[DFT-HSE06] Si3N4 on (111) silicon, N atom (bonded to 3 Si at 1.71 to 1.76 Å; 3.9 Å from the defect's centre; 4.3 Å into the amorphous Si3N4 from the interface) at an N vacancy (charge +1; 3.6 Å into the amorphous Si3N4 from the interface) in a stack (remark: one small model of the interface; atoms move off their sites): intrinsic-atomic-orbital (IAO) charge of N (ground state) = -1.11 e